r2SCAN meta-GGA gives BaLa$_2$Fe (R$\bar{3}$m, rhombohedral) (remark: without LO-TO splitting) a top optical phonon of 114 cm-1.